Calculated properties

- clean Si(100)-p(2×2) with buckled dimers, surface Si atom (bonded to 3 Si, and to Si of the adsorbate; 0.3 Å below the adsorbate-free surface's top heavy atom) beside reacted SiH4 (split into SiH3 (on Si) and H (on Si)), coverage 0.85 × 10¹⁴ cm⁻²: r2SCAN+rVV10 (remark: other products may be lower) length of the shortest silicon–silicon bond 2.36 Å, longest Si-Si bond distance 2.38 Å, Si–Si bond length to the adsorbate 2.34 Å
- pristine (001) facet of C54-type TiSi2, surface Si atom (bonded to 2 Si and 4 Ti, and to B of the adsorbate; 0.1 Å below the adsorbate-free surface's top heavy atom) beside intact adsorbed BCl3, coverage 0.64 × 10¹⁴ cm⁻²: r2SCAN+rVV10 (remark: the thin slab distorts; the surface is metastable, as it has a lower form) length of the shortest silicon–silicon bond 2.47 Å, longest Si-Si bond distance 2.58 Å, d_min(Si–Ti) 2.56 Å, longest Si-Ti bond distance 2.82 Å, Si–B bond length to the adsorbate 2.01 Å